{"compound": "europium yttrium aluminum germanide Eu2YAl6Ge6", "space_group": "P-31m", "method": "DFT (PBEsol)", "magnetic moment per atom [Bohr magnetons per atom]": 0.93}
{"compound": "Li2CoCrO4", "space_group": "C2/m", "system": "+0.5% uniaxial strain along [001]", "method": "DFT (PBEsol)", "magnetic moment per atom [Bohr magnetons per atom]": 0.00}
{"compound": "Fe-Co compound Fe8Co", "space_group": "I4/mmm", "method": "GAM", "magnetic moment per atom [Bohr magnetons per atom]": 2.61}
{"compound": "Fe-Co-Ni compound FeCo2Ni", "space_group": "I4/mmm", "system": "on the lattice of FePt2Ni", "method": "r2SCAN meta-GGA", "magnetic moment per atom [Bohr magnetons per atom]": 1.91}